monoclinic HfO2 (space group P21/c), interstitial H next to interstitial H, net spin 0 μB at charge +2 and 1 μB at charge +1 | HISS + one-dimensional multiphonon theory with HSE06 coupling (remark: one charge is never the lowest (negative U); the pair isn't bound at some charges; from an extrapolated curve; near or past the s-wave limit, so it only shows fast capture; such values missed their lab check badly, and real capture can be far faster) | electron-capture cross section of the +2 charge state at room temperature, direct multiphonon process 1.3e-12 cm²
β-N₄Si₃, Fe(Si) center, N↑ − N↓ equivalent to 4 μB at q = 0 and 5 μB at q = -1 | DD-r2SCAN + one-dimensional multiphonon theory with HSE06 coupling (remark: the spin is unsure; may be a broken-symmetry spin state; from an extrapolated curve; near or past the s-wave limit, so it only shows fast capture; such values missed their lab check badly, and real capture can be far faster) | hole capture cross section by direct multiphonon emission at room temperature for the defect in charge state -1 2.6e-14 cm²
4H-CSi (space group #186), V(C) center, quasi-cubic C site, spin moment 1 μB in charge state -1 and 0 μB in charge state -2 | r2SCAN + one-dimensional multiphonon theory with HSE06 coupling (remark: one charge is never the lowest (negative U); this level is far from its measurements; depends on where the coupling is taken; such values missed their lab check badly, and real capture can be far faster) | electron-capture cross section of the -1 charge state at room temperature, direct multiphonon process 9.2e-20 cm²